Computed values

DFT (r2SCAN) predicts that a Ga atom (bonded to 4 O; 3.33 Å from the defect) at interstitial H (charge -1; as H on metal; nearest metals Zn at 1.6 Å, Ga at 1.7 Å, Zn at 3.0 Å, Zn at 3.2 Å and Ga at 3.3 Å) in amorphous InGaZnO4 (remark: not checked against measurements; a learned potential made the glass; usually not the lowest form at this charge; without the cell's charged background, about 0.2 eV higher per unit of positive charge; with the core hole its sign may differ) has a Ga 1s binding energy shift in the initial-state approximation, relative to the Ga mean in the pristine film of -0.08 eV and a Ga 1s binding energy shift in the initial-state approximation, relative to the same atom without the defect of 0.04 eV.